Formula  Case  Method  Shortest bond length from Ag to the ligand's amine N [Å]  Longest bond length from Ag to the ligand's amine N [Å]  Shortest bond length from Ag to water [Å]  Longest bond length from Ag to water [Å]
Ag(C2H8N2)(H2O)2⁺ (aq)  roughly tetrahedral, singlet, ligand bound by 2 amine N; ligand, in any protonation state: ethylenediamine  B3LYP-D4/C-PCM with no outer waters  2.354  2.368  2.364  2.597